Simulation summary

[DFT (r2SCAN)] diamond cubic Si in #227, interstitial Ge, μ_tot(q = +2) = 0 μB, μ_tot(q = +1) = 1 μB (remark: one charge is never the lowest (negative U); this method missed its lab check): (2+/+) level relative to the valence band maximum = 0.53 eV, (2+/+) level's depth below the conduction band minimum = 0.24 eV
[HSE06 on r²SCAN geometries] a-InGaZnO₄ (low density, 5.53 g/cc), O atom (bonded to 1 In, 1 Ga and 1 Zn; to 1 In, 1 Ga and 2 Zn without the defect; 2.79 Å from the defect) at an O vacancy holding one H (charge -1; as H on metal; the missing O was bonded to 2 In and 1 Ga; nearest metals In at 1.4 Å, In at 2.1 Å, Ga at 2.7 Å, Ga at 3.2 Å and Zn at 3.2 Å) (remark: such values missed their lab check; a learned potential made the glass; it may ionize in a larger cell; metals trap two of the electrons, and in HSE06 such forms are almost never as stable as charge +1): ¹⁷O C_Q = 5.29 MHz